| crystal | symmetry | theory | photon energy at which the direct absorption coefficient reaches 1 μm⁻¹ [eV] | calculated offset of the absorption onset above the band gap [eV] | photon energy at which the direct absorption coefficient reaches 10 μm⁻¹ [eV] | α$_{direct}$ at λ = 589 nm [per μm] | ideal solar cell efficiency for a 0.5 μm thick absorber with direct absorption only [%] |
|---|---|---|---|---|---|---|---|
| Cd$_{2}$(HF$_{2}$)(PF$_{6}$)F$_{2}$ | P$\bar{1}$ | r2SCAN shifted to the HSE06 gap | 6.40 | 0.09 | 7.42 | 0.00 | 0.0 |
| PbAsO$_{2}$Cl | P2$_{1}$2$_{1}$2$_{1}$ | r2SCAN shifted to the HSE06 gap+SOC | 4.00 | 0.08 | 4.26 | 0.00 | 0.0 |
| Na$_{3}$MoO$_{3}$F$_{3}$ | R3 | r2SCAN shifted to the HSE06 gap | 5.75 | 0.16 | 5.79 | 0.00 | 0.0 |
| Sr$_{2}$BiNbO$_{6}$ | P4mm | r2SCAN shifted to the HSE06 gap+SOC | 2.75 | 0.17 | 2.96 | 0.00 | 7.2 |